Simulation summary

| Crystal | Symmetry | System | Theory | g(EF), electronic density of states per atom at the Fermi level [states/(eV atom)] |
|---|---|---|---|---|
| elemental rhodium | Fm-3m, No. 225 | randomly distributed substitutional Ta on Rh sites, 12.0 for every 100 atomic sites of the perfect crystal | r2SCAN on PBEsol geometries | 1.0 |
| aluminium | Fm-3m, No. 225 | randomly distributed substitutional Mg on Al sites, 12.0 for every 100 atomic sites of the perfect crystal | r2SCAN on PBEsol geometries | 0.36 |